reconstructed bare m-HfO2 (001), with O swapped for 2 Br at 0.9 nm⁻², recoil ejection of Hf from the surface, Hf kicked along the outward surface normal, bonded by 5 Hf-O and 1 Hf-Br bonds, 1.92 Å beneath the topmost atom, 1.06 nm² supercell, T = 0 K / r²SCAN molecular dynamics (remark: not checked against measurements; may be off, as the trajectory didn't conserve energy well) / estimated outward kinetic energy Ek retained by HfO2 after ejection by a recoil of 14.96 eV 0.34 eV
C1 N4 Si2 (space group No. 41), zinc on the carbon site (Zn_C) / DD-RSH-CAM (remark: the carriers may be the host's own; a charge may not be stable) / maximum stable charge state 3 e
fluorinated (-111) surface of monoclinic ZrO2 with 18.0 F atoms per nm², ligand transfer F* + AlCl(CH3)2 → Cl* + AlF(CH3)2, which hands Cl to a top Zr atom (originally bonded to 5 F and 3 O; already with 1 Cl in place of as many F), periodic surface cell, 1.33 nm² in area / RPBE//r²SCAN+rVV10 (remark: not checked against measurements; the ligand ends on another atom; the starting surface has a lower form; the surface is metastable, as it has a lower form) / reaction energy from the most strongly bound state found to the separated products 0.52 eV
the reaction IrO3* → IrO2* + O* on Ir(100) / r²SCAN+rVV10//rev-vdW-DF2 (remark: this method puts whole depositions too far uphill) / reaction energy with each species adsorbed separately -1.13 eV
amorphous ternary oxide containing gallium and zinc in a mole ratio of 2 to 1, O atom (bonded to 2 Ga and 1 Zn at 1.83 to 2.09 Å), quenched, defect-free, sample ID 8 / DFT (r2SCAN) (remark: such values missed their lab check; a learned potential made the glass) / ¹⁷O quadrupolar coupling constant C_Q -4.60 MHz / quadrupolar asymmetry parameter ηQ 0.37
the reaction Mo((CH3)3CNH)((CH3)3CN)(NH)* → Mo((CH3)3CNH)((CH3)3CN)N* + H* on Mo/N-terminated β-Mo2N(001) / optB88-vdW//rev-vdW-DF2 (remark: this method puts whole depositions too far uphill) / reaction energy with each species adsorbed separately -0.09 eV
N1 Ta2 (space group No. 162), vanadium on the tantalum site / PBEsol on r²SCAN geometries (remark: not checked against measurements) / solution energy of V relative to bulk V and bulk Ta 0.22 eV
single aluminum atom on the (211) face of tungsten / transition-state theory on RPBE with PBEsol's prefactor (remark: the same calculation in r2SCAN+rVV10 missed its lab check on barriers) / hopping rate per path in the second easiest direction at 25 °C 2e-14 s⁻¹ / hopping rate per path in the second easiest direction at 100 °C 4.3e-09 s⁻¹ / hopping rate per path in the second easiest direction at 250 °C 0.0053 s⁻¹ / hopping rate per path in the second easiest direction at 400 °C 13 s⁻¹